Computed values

Compound; Space group; System; Functional; Remark; Substitutional energy [eV]
rock-salt YN; Fm-3m; Si substituting for N, 1 in 27; PBEsol; -; 5.82
GaAl3P2Sb2; Cm, No. 8; Ge(Sb) center (site 2 of 2), substituted fraction x = 1/12; HSE06; doubtful: it includes the strain energy of another functional's geometry; 1.09